Simulation summary

Crystal & Case & Functional & Remark & Bader charge of W (ground state) [e] & Bader charge of W (with the core hole, counting its charge) [e] \\
\hline
uncovered (110) face of tungsten & surface W atom (bonded to 10 W, and to W of the adsorbate; level with the adsorbate-free surface's top heavy atom) beside reacted WCl5 (split into Cl3W (on W) and 2 × Cl (on W)), adsorbed at an areal density of 0.88/nm² & r²SCAN on r²SCAN+rVV10 geometries & other products may be lower & 0.09 & -0.56 \\